Simulation summary

With optB88-vdW, we obtain for a neutral Hf vacancy in HfNbSnS₆ [P3m1, no. 156] (36-atom simulation cell, with respect to the elemental phases) (remark: doubtful: it includes the strain energy of another functional's geometry) an E_f of 8.8 eV.
Calculations on neutral H in an interstitial position in germanium [P3̄m1, no. 164] (36-atom simulation cell, with respect to the elemental phases) with PET-OMat-S (machine-learned potential) yield an E_f of 1.0 eV.
With PBE+D3, we obtain for a neutral Se vacancy (site 3 of 3) in MgZn₅S₃Se₃ [P3m1, no. 156] (36-atom simulation cell, with respect to the elemental phases) (remark: doubtful: it includes the strain energy of another functional's geometry) an E_f of 3.7 eV.
With MACE-MPA-0 (machine-learned potential), we obtain for a neutral H vacancy (12-fold site) in La2H5 [I41/amd] (28-atom cell, La-rich) an E_f of -0.4 eV.
With SCAN, we obtain for a neutral W vacancy in tungsten(VI) oxide [P4/nmm, no. 129] (tungsten-rich, 32 atoms/cell) (remark: doubtful: it includes the strain energy of another functional's geometry) an E_f of 18.5 eV.
With PET-OMat-S (machine-learned potential), we obtain for a neutral C vacancy in HfZrCO [R3m, no. 160] (28-atom simulation cell, with respect to the elemental phases) an E_f of 3.0 eV.
With DFT (PBE), we obtain for a neutral Hf vacancy (site 3 of 4) in MgHf₂Zr [Pmm2, no. 25] (24-atom simulation cell, with respect to the elemental phases) (remark: doubtful: it includes the strain energy of another functional's geometry) an E_f of 2.2 eV.
Calculations on a neutral Pt-on-Ge antisite in PtPdGeSi [Pmn2₁, no. 31] (32-atom simulation cell, with respect to the elemental phases) with DFT (PBE) (remark: doubtful: it includes the strain energy of another functional's geometry) yield an E_f of 0.4 eV.
With SevenNet-0 (machine-learned potential), we obtain for a neutral Ge vacancy (site 1 of 3) in SiGe [P3m1, no. 156] (biaxial ε_∥ = +1.5% in (0001) ({111} in cubic indices), 24 atoms/cell, Ge-rich chemical potentials) an E_f of 2.3 eV.
Calculations on a neutral Cd vacancy in ZnCdSe₂ [R3m, no. 160] (28-atom simulation cell, with respect to the elemental phases) with DFT (PBE) (remark: doubtful: it includes the strain energy of another functional's geometry) yield an E_f of 2.5 eV.
With WC, we obtain for a neutral Ti-on-Sn antisite in Ti₄Mo₂AlSn [R3̄m, no. 166] (32-atom simulation cell, with respect to the elemental phases) (remark: doubtful: it includes the strain energy of another functional's geometry) an E_f of 1.3 eV.
With DFT (PBEsol), we obtain for a neutral Fe vacancy in half-Heusler TaFeSb (24-atom simulation cell, with respect to the elemental phases) an E_f of 3.5 eV.